First-principles data

formula; space group; method; volume [Å³ per atom]
CsK2CdF5; Immm; DFT-LDA; 18